First-principles data

| Formula | System | Theory | Minimum distance between carbon atoms of the molecule and surface carbon atoms [Å] | Shortest distance from the molecule's O to the surface's Ti [Å] | Shortest distance from the molecule's C to the surface's Ti [Å] | Largest relative C–O bond length change (elongation) in the adsorbed molecule [%] | q_Bader of the adsorbed molecule [e] |
|---|---|---|---|---|---|---|---|
| bare TiC(100) | Mo(CO)6 adsorbed, 1.21 nm² cell | r²SCAN+rVV10 | 1.39 | 2.04 | 2.31 | 14 | -1.08 |